DFT results

Calculations on the V(Sn)^{0} defect in Fe6AlSn (P4/mmm, tetragonal) (periodic cell with 32 atoms) with PBEsol yield a mean outward shift of the defect site's first shell of neighbours of -0.131 Å and a largest shift of a host atom of 0.274 Å.
With rev-vdW-DF2, we obtain for the (11-20) surface of Bi2SbTe (R-3m) (11.5 Å film) (remark: doubtful) a density of states within about 0.2 eV of the Fermi level of 0.252 states/eV per atom.
With DSH, we obtain for K2PdSe2 (Immm, orthorhombic) a calculated widest gap near the Fermi level of 2.191 eV and a calculated gap between filled and empty levels of 2.191 eV.
With PBEsol, we obtain for the CaLa2ZrO6 (010) surface (P21/c, monoclinic) (6.0 Å thin film) an electron affinity of 1.92 eV.